At the HSE06 level, the (100) facet of tetragonal sodium neodymium oxide (NaNdO2) [I4_1/amd] (outermost layer NaNdO2, subsurface NaNdO2, from the bulk band edges) (remark: 4f levels left out) shows an electron affinity of 0.24 eV.

According to HSE06, the (010) facet of monoclinic sodium copper fluoride (Na2CuF4) [P2_1/c] (outermost layer F, subsurface Na, from the bulk band edges) has an electron affinity of 2.34 eV.

At the HSE06 level, tetragonal NiSb2O6 (100) [P4_2/mnm] (outermost layer 3 O, subsurface NiSb2, from the bulk band edges) shows an electron affinity of 6.51 eV.

At the r2SCAN level, the (100) facet of tetragonal silver bismuth fluoride (AgBiF4) [P4/mmm] (outermost layer a half layer of BiF2, subsurface AgF2, from the bulk band edges) shows an electron affinity of 2.99 eV.

At the r2SCAN+rVV10 level, the (001) surface of BaP4Te2 [Pnma] (ending in Te over P, P, BaTe and 2 P, from the bulk band edges) shows an electron affinity of 3.77 eV.

According to HSE06, the (10-10) facet of trigonal silver scandium selenide (AgScSe2) [P-3m1] (outermost layer Se, subsurface AgSc, from the bulk band edges) has an electron affinity of 4.35 eV.

According to r2SCAN, the (001) surface of CdSiAsP [I212121] (ending in half a plane of As over CdSi, from the bulk band edges) has an electron affinity of 4.06 eV.

According to r2SCAN+rVV10, triclinic C24H24Cl6Cu2N4O8 (01-1) [P-1] (outermost layer Cl, subsurface HCl, Cl, a half layer of C2H2, CH2 and H, from the bulk band edges) has an electron affinity of 4.03 eV.

According to r2SCAN, the (11-20) surface of Ca10Al6Ge9 [R-3m] (ending in Ca over Ge, from the bulk band edges) has an electron affinity of 3.31 eV.

At the r2SCAN+U level, clinopyroxene CoGeO3 (110) (outermost layer O, subsurface Co, from the bulk band edges) shows an electron affinity of 4.55 eV.

According to r2SCAN, the (0001) facet of trigonal magnesium niobium oxide (Mg4Nb2O9) [P-3c1] (outermost layer Mg, subsurface 3 O, from the bulk band edges) has an electron affinity of 1.60 eV.

According to HSE06, the (110) surface of Y7ScO12 [C2/c] (ending in Y over Y2O3, from the bulk band edges) has an electron affinity of 0.04 eV.